First-principles data

According to r2SCAN+rVV10, TiVO2(OH)4 [C2] has a D_calc of 3.26 g/cm^3, an E_compound − E_competing phases of 36 meV per atom and a cohesion energy of 5.04 eV per atom.
According to G0W0@r2SCAN, BeLiB4N5 [Cmcm] has a calculated difference between the direct and fundamental G0W0 band gaps without excitonic effects of 0.18 eV.